{"compound": "wurtzite GaN", "space_group": "P63mc", "system": "Al on Ga's site next to Be on Ga's site, charge 0, spin 1/2, about Cs symmetry, nucleus: Ga with 4 N at 1.94 to 1.95 Å, 4.39 Å from the atom with the most spin, mean of 2 alike", "method": "r2SCAN on HSE06 geometries", "C_Q(⁶⁹Ga) [MHz]": 2.09, "spin-up minus spin-down electron count in the atom's Voronoi cell [electrons]": 0.001}